{"formula": "InGaZnO4 (amorphous)", "case": "O atom (neighbours Ga at 1.83 Å (which has 4 O), Zn at 1.89 Å (4 O), Zn at 2.05 Å (5 O)), non-defective cell, melt-quench realization 6, spectrum broadened by 1 eV, photon energies calibrated using the experimental ZnO peak", "xc": "r²SCAN with a full core hole", "remark": "not checked against measurements; a learned potential made the glass", "peak absorption cross section at the oxygen K edge (1st peak out of 2) [Mb]": 0.95, "O K-edge absorption cross section at the 2nd of 2 peaks [Mb]": 0.89}
{"formula": "In-Ga-Zn oxide (amorphous, 1:1:2 metal atomic ratio)", "case": "O atom (neighbours Ga at 1.84 Å (which has 4 O), Ga at 1.87 Å (5 O), Zn at 2.02 Å (4 O)), non-defective cell, melt-quench realization 4, spectrum broadened by 1 eV, photon energies calibrated using the experimental ZnO peak", "xc": "LAK with a full core hole on r²SCAN geometries", "remark": "not checked against measurements; a learned potential made the glass", "peak absorption cross section at the oxygen K edge (1st peak out of 3) [Mb]": 1.32, "O K-edge absorption cross section at the 2nd of 3 peaks [Mb]": 0.71, "oxygen K-edge X-ray absorption cross section at peak 3 of 3 [Mb]": 0.51}
{"formula": "a-InZnO (In:Zn = 1:1)", "case": "O atom (neighbours Zn at 1.92 Å (which has 4 O), Zn at 2.02 Å (4 O), In at 2.13 Å (6 O), Zn at 2.45 Å (5 O); 2.28 Å from the defect) at an O vacancy (charge 0; the missing O was bonded to 1 In and 3 Zn; nearest metals In at 1.5 Å, Zn at 1.7 Å, Zn at 2.4 Å, Zn at 2.4 Å and In at 3.4 Å), broadened by 1 eV, energy scale aligned to the experimental peak of ZnO", "xc": "r²SCAN with a full core hole", "remark": "not checked against measurements; a learned potential made the glass", "peak absorption cross section at the oxygen K edge (1st peak out of 3) [Mb]": 1.11, "O K-edge absorption cross section at the 2nd of 3 peaks [Mb]": 0.75, "oxygen K-edge X-ray absorption cross section at peak 3 of 3 [Mb]": 0.40}
{"formula": "amorphous In-Ga-Zn oxide (In:Ga:Zn = 2:1:2)", "case": "O atom (neighbours Ga at 1.88 Å (which has 5 O), Zn at 1.99 Å (4 O), In at 2.09 Å (5 O)), defect-free, quenched sample 1, 1 eV broadening, energy scale calibrated to ZnO's measured peak", "xc": "r²SCAN with half a core hole", "remark": "not checked against measurements; a learned potential made the glass", "peak absorption cross section at the oxygen K edge (1st peak out of 2) [Mb]": 1.05, "O K-edge absorption cross section at the 2nd of 2 peaks [Mb]": 0.74}
{"formula": "In-Ga-Zn oxide (amorphous, 5:1:3 metal atomic ratio)", "case": "O atom (neighbours Ga at 1.82 Å (which has 4 O), Ga at 1.83 Å (4 O), Zn at 2.05 Å (5 O)), non-defective cell, melt-quench realization 2, spectrum broadened by 1 eV, photon energies calibrated using the experimental ZnO peak", "xc": "r²SCAN with half a core hole", "remark": "not checked against measurements; a learned potential made the glass", "maximum cross section σ_max of the sole O K-edge absorption peak [Mb]": 1.60}
{"formula": "In-Ga-Zn oxide (amorphous, 2:2:1 metal atomic ratio)", "case": "O atom (of a hydroxyl; neighbours Zn at 1.99 Å (which has 4 O), In at 2.16 Å (6 O), In at 2.51 Å (6 O); H at 0.971 Å; 0.97 Å from the defect) at interstitial H (charge +1; as a hydroxyl; nearest metals Zn at 2.3 Å, In at 2.5 Å, Zn at 2.6 Å, In at 2.6 Å and In at 2.8 Å), broadened by 1 eV, energy scale aligned to the experimental peak of ZnO", "xc": "r²SCAN with half a core hole", "remark": "not checked against measurements; a learned potential made the glass", "peak absorption cross section at the oxygen K edge (1st peak out of 2) [Mb]": 1.23, "O K-edge absorption cross section at the 2nd of 2 peaks [Mb]": 1.08}
{"formula": "a-InZnO (In:Zn = 1:3)", "case": "O atom (neighbours Zn at 1.88 Å (which has 3 O), Zn at 2.06 Å (4 O), Zn at 2.06 Å (4 O), In at 2.19 Å (6 O)), non-defective cell, melt-quench realization 4, spectrum broadened by 1 eV, photon energies calibrated using the experimental ZnO peak", "xc": "r²SCAN with half a core hole", "remark": "not checked against measurements; a learned potential made the glass", "peak absorption cross section at the oxygen K edge (1st peak out of 3) [Mb]": 0.85, "O K-edge absorption cross section at the 2nd of 3 peaks [Mb]": 1.17, "oxygen K-edge X-ray absorption cross section at peak 3 of 3 [Mb]": 0.43}
{"formula": "amorphous In-Ga-Zn oxide (In:Ga:Zn = 2:1:1)", "case": "O atom (of a hydroxyl; neighbours Zn at 2.01 Å (which has 4 O), In at 2.22 Å (6 O), In at 2.37 Å (7 O); H at 0.967 Å; 0.97 Å from the defect) at interstitial H (charge +1; as a hydroxyl; nearest metals Zn at 2.3 Å, In at 2.6 Å, In at 2.7 Å, In at 2.9 Å and In at 2.9 Å), 1 eV broadening, energy scale calibrated to ZnO's measured peak", "xc": "LAK with a full core hole on r²SCAN geometries", "remark": "not checked against measurements; a learned potential made the glass", "peak absorption cross section at the oxygen K edge (1st peak out of 4) [Mb]": 1.29, "O K-edge absorption cross section at the 2nd of 4 peaks [Mb]": 0.86, "oxygen K-edge X-ray absorption cross section at peak 3 of 4 [Mb]": 0.72, "σ_peak (O K-edge, peak 4 of 4) [Mb]": 0.44}